Within r2SCAN meta-GGA, BaMo deposited on a-ZrO₂ (remark: a learned potential made the glass; this method failed a lab check: effective work function on HfO₂) is found to have an effective gate work function φm,eff of 3.56 eV. LiOH(001) [P4/nmm] deposited on GaP(100) [F-43m] was studied in r2SCAN+rVV10, where its interface separation energy equals 0.423 J/m^2, its minimum atom–atom distance between film and substrate equals 1.97 Å and its interface dipole equals -2.94 eV.